Calculated properties

Formula & Symmetry & Functional & Result \\
\hline
3R-FeCuO2 & - & Boltzmann equation in the hybrid HSE06 & fraction of the lattice thermal conductivity due to wave-like tunneling at 300 K with the HSE06 hybrid functional 0.74 %; mode-averaged phonon linewidth normalized by frequency at 300 K with the HSE06 hybrid functional 1.9 % \\
W2AgTmO8 & #12 & Boltzmann equation in the hybrid HSE06 & fraction of the lattice thermal conductivity due to wave-like tunneling at 300 K with the HSE06 hybrid functional 23.16 %; κL,max/κL,min at 300 K (HSE06, BTE) 1.18; lattice contribution to the thermal conductivity at 300 K, minimized over direction (Boltzmann equation, HSE06 hybrid functional) 1.35 W/(m·K); mode-averaged phonon linewidth normalized by frequency at 300 K with the HSE06 hybrid functional 3.9 %; mean phonon thermal conductivity at 300 K from Boltzmann transport with the HSE06 hybrid functional 1.50 W/(m·K) \\
MgZrB2O6 & #148 & Boltzmann equation in the hybrid HSE06 & fraction of the lattice thermal conductivity due to wave-like tunneling at 300 K with the HSE06 hybrid functional 3.46 %; κL,max/κL,min at 300 K (HSE06, BTE) 1.36; lattice contribution to the thermal conductivity at 300 K, minimized over direction (Boltzmann equation, HSE06 hybrid functional) 7.02 W/(m·K); mode-averaged phonon linewidth normalized by frequency at 300 K with the HSE06 hybrid functional 1.3 %; mean phonon thermal conductivity at 300 K from Boltzmann transport with the HSE06 hybrid functional 8.72 W/(m·K) \\
α-CuI2O6 & - & Boltzmann equation in the hybrid HSE06 & fraction of the lattice thermal conductivity due to wave-like tunneling at 300 K with the HSE06 hybrid functional 24.7 %; mode-averaged phonon linewidth normalized by frequency at 300 K with the HSE06 hybrid functional 3.8 % \\
MgLa2GeO6 & #148 & Boltzmann equation in the hybrid HSE06 & fraction of the lattice thermal conductivity due to wave-like tunneling at 300 K with the HSE06 hybrid functional 16.46 %; κL,max/κL,min at 300 K (HSE06, BTE) 1.38; lattice contribution to the thermal conductivity at 300 K, minimized over direction (Boltzmann equation, HSE06 hybrid functional) 2.16 W/(m·K); mode-averaged phonon linewidth normalized by frequency at 300 K with the HSE06 hybrid functional 3.4 %; mean phonon thermal conductivity at 300 K from Boltzmann transport with the HSE06 hybrid functional 2.44 W/(m·K) \\
V2NiTe2O10 & #2 & Boltzmann equation in the hybrid HSE06 & fraction of the lattice thermal conductivity due to wave-like tunneling at 300 K with the HSE06 hybrid functional 14.46 %; mode-averaged phonon linewidth normalized by frequency at 300 K with the HSE06 hybrid functional 2.8 % \\
La2ZnO4 & Pnma & Boltzmann equation in the hybrid HSE06 & fraction of the lattice thermal conductivity due to wave-like tunneling at 300 K with the HSE06 hybrid functional 11.52 %; κL,max/κL,min at 300 K (HSE06, BTE) 1.66; lattice contribution to the thermal conductivity at 300 K, minimized over direction (Boltzmann equation, HSE06 hybrid functional) 2.62 W/(m·K); mode-averaged phonon linewidth normalized by frequency at 300 K with the HSE06 hybrid functional 3.8 %; mean phonon thermal conductivity at 300 K from Boltzmann transport with the HSE06 hybrid functional 3.51 W/(m·K) \\
BiSb3O9 & #11 & Boltzmann equation in the hybrid HSE06 & fraction of the lattice thermal conductivity due to wave-like tunneling at 300 K with the HSE06 hybrid functional 7.60 %; κL,max/κL,min at 300 K (HSE06, BTE) 1.50; lattice contribution to the thermal conductivity at 300 K, minimized over direction (Boltzmann equation, HSE06 hybrid functional) 4.80 W/(m·K); mode-averaged phonon linewidth normalized by frequency at 300 K with the HSE06 hybrid functional 1.6 %; mean phonon thermal conductivity at 300 K from Boltzmann transport with the HSE06 hybrid functional 5.69 W/(m·K) \\
W2PbO8 & #13 & Boltzmann equation in the hybrid HSE06 & fraction of the lattice thermal conductivity due to wave-like tunneling at 300 K with the HSE06 hybrid functional 5.59 %; κL,max/κL,min at 300 K (HSE06, BTE) 1.37; lattice contribution to the thermal conductivity at 300 K, minimized over direction (Boltzmann equation, HSE06 hybrid functional) 4.86 W/(m·K); mode-averaged phonon linewidth normalized by frequency at 300 K with the HSE06 hybrid functional 1.9 %; mean phonon thermal conductivity at 300 K from Boltzmann transport with the HSE06 hybrid functional 5.49 W/(m·K) \\
α-FeSO4 & Cmcm & Boltzmann equation in the hybrid HSE06 & fraction of the lattice thermal conductivity due to wave-like tunneling at 300 K with the HSE06 hybrid functional 7.30 %; mode-averaged phonon linewidth normalized by frequency at 300 K with the HSE06 hybrid functional 2.7 % \\